harmonic transition-state theory on optB88-vdW//rev-vdW-DF2 gives H transfer to the surface (Si3H8* → SiH3SiHSiH3* + H*) on the Si-terminated Mo3Si(110) slab with a preadsorbed O layer of 17.0 atoms nm⁻² (1.35 nm² of surface per periodic cell) (remark: the same calculation in rev-vdW-DF2 missed its lab check on clean surfaces' barriers; the surface itself rearranges; the layer rearranges into a lower form than its reference; an adsorbed state may be short-lived; it may split as it lands; the layer has a lower arrangement that the search missed; the saddle has no imaginary mode on a rigid slab; counts from the reactant's rearranged layer; the top may be too high, as its layer is in a higher form than the reactant's; the search may have missed a lower arrangement of the layer; may include a further rebuilding of the surface; may be too fast, as any rise to the separated fragments isn't counted) a log10 of the forward rate constant in s⁻¹ (200 °C) of -3.2, a log10 of the forward rate constant in s⁻¹ (300 °C) of -0.5 and a log10 of the forward rate constant in s⁻¹ (400 °C) of 1.4.

harmonic transition-state theory on rev-vdW-DF2 gives the reaction HI* → H* + I* on Al-terminated γ-TiAl(110) precovered with 7.3 I per nm² (1.37 nm² cell) (remark: this method missed its lab check on clean surfaces' barriers; the surface itself rearranges; the layer rearranges into a lower form than its reference; the layer has a lower arrangement that the search missed; counts from the reactant's rearranged layer; the search may have missed a lower arrangement of the layer; may include a further rebuilding of the surface) a log10 of the forward rate constant in s⁻¹ (200 °C) of 8.1, a log10 of the forward rate constant in s⁻¹ (300 °C) of 8.9 and a log10 of the forward rate constant in s⁻¹ (400 °C) of 9.4.

harmonic transition-state theory on rev-vdW-DF2 predicts that H transfer to the surface (Si3H8* → SiH3SiH2SiH2* + H*) on the Si-terminated TaSi2(10-12) slab with a preadsorbed F layer of 15.7 atoms nm⁻² (1.53 nm² of surface per periodic cell) (remark: this method missed its lab check on clean surfaces' barriers; the surface itself rearranges; the layer rearranges into a lower form than its reference; an adsorbed state may be short-lived; it may split as it lands; the layer has a lower arrangement that the search missed; counts from the reactant's rearranged layer; the search may have missed a lower arrangement of the layer; may include a further rebuilding of the surface) has a log10 of the forward rate constant in s⁻¹ (200 °C) of 3.5, a log10 of the forward rate constant in s⁻¹ (300 °C) of 5.0 and a log10 of the forward rate constant in s⁻¹ (400 °C) of 6.1.

harmonic transition-state theory on optB88-vdW//rev-vdW-DF2 predicts that *RuHCl(CO)3 + *H → *RuCl(CO)3 + *H2 on the mixed Al/Ru-terminated RuAl(110) surface (remark: the same calculation in rev-vdW-DF2 missed its lab check on barriers; only an estimate, as no saddle converged) has a log10 of the forward rate constant in s⁻¹ (200 °C, per site at unit coverages) of 1.6, a log10 of the forward rate constant in s⁻¹ (300 °C, per site at unit coverages) of 3.9, a log10 of the forward rate constant in s⁻¹ (400 °C, per site at unit coverages) of 5.5 and a log10 of the backward rate constant in s⁻¹ (300 °C, per site at unit coverages) of 2.8.

harmonic transition-state theory on optB88-vdW//rev-vdW-DF2 gives the reaction CH3CH2I* → C2H5* + I* on Ru(0001) precovered with 4.9 C2H5 per nm² (1.02 nm² cell) (remark: the same calculation in rev-vdW-DF2 missed its lab check on clean surfaces' barriers; the layer has a lower arrangement that the search missed; the program warned about an electronic state; the search may have missed a lower arrangement of the layer) a log10 of the forward rate constant in s⁻¹ (200 °C) of 9.1, a log10 of the forward rate constant in s⁻¹ (300 °C) of 9.8, a log10 of the forward rate constant in s⁻¹ (400 °C) of 10.2 and a log10 of the backward rate constant in s⁻¹ (300 °C, per site at unit coverages) of -3.0.

harmonic transition-state theory on RPBE//rev-vdW-DF2 gives the bond-breaking step CH3OH* → CH3* + OH* on C54-TiSi2(131) (a < b < c) terminated in Si/Ti a log10 of the forward rate constant in s⁻¹ (200 °C) of 2.7, a log10 of the forward rate constant in s⁻¹ (300 °C) of 4.8, a log10 of the forward rate constant in s⁻¹ (400 °C) of 6.2, a log10 of the backward rate constant in s⁻¹ (300 °C, per site at unit coverages) of -6.3 and a log10 of the reaction probability per collision from the gas (300 °C) of -5.0.

harmonic transition-state theory on rev-vdW-DF2 gives the reaction Ni(CH2CHCH2)(Cp)* → Ni(CH2CHCH)(Cp)* + H* on Ni/Si-terminated NiSi(111) precovered with 5.2 Cl per nm² (1.16 nm² of surface per periodic cell) (remark: this method missed its lab check on clean surfaces' barriers; the layer rearranges into a higher form than its reference, and a lower one may exist; the search may have missed a lower arrangement of the layer; the barrier may be too low, as DFT didn't follow the whole path; may be too fast, as any rise to the separated fragments isn't counted) a log10 of the forward rate constant in s⁻¹ (200 °C) of 5.7, a log10 of the forward rate constant in s⁻¹ (300 °C) of 6.7 and a log10 of the forward rate constant in s⁻¹ (400 °C) of 7.5.

harmonic transition-state theory on optB88-vdW//rev-vdW-DF2 gives the bond-breaking step HCOOH* → CHOH* + oxygen adatom on rhodium (211) with a preadsorbed CO density of 9.4 nm⁻² (1.07 nm² of surface per periodic cell) (remark: the same calculation in rev-vdW-DF2 missed its lab check on clean surfaces' barriers; the barrier may be too high, as the path starts above the reactants' lowest state) a log10 of the forward rate constant in s⁻¹ (200 °C) of -10.6, a log10 of the forward rate constant in s⁻¹ (300 °C) of -6.7, a log10 of the forward rate constant in s⁻¹ (400 °C) of -4.0, a log10 of the backward rate constant in s⁻¹ (300 °C, per site at unit coverages) of 4.3 and a log10 of the reaction probability per collision from the gas (300 °C, if the layer doesn't block it) of -17.0.